RbFr3Te2O8 (P-3m1, No. 164) by r2SCAN => per-atom electron population of the occupied O(2p) states 5.0, centre of gravity of the occupied O 2p states with respect to the top of the valence band -1.09 eV
BiSn5Y8 (I-4, No. 82) by r2SCAN => per-atom electron population of the occupied Bi(6s) states 1.6, occupied Bi 6s band center relative to the Fermi level -11.50 eV, per-atom electron population of the occupied Bi(6p) states 3.8, occupied Bi 6p band center relative to the Fermi level -3.02 eV